CaAgGa3 (space group No. 119)
functional: LDA
DOS within ~0.2 eV of EF: 0.339 states/eV per atom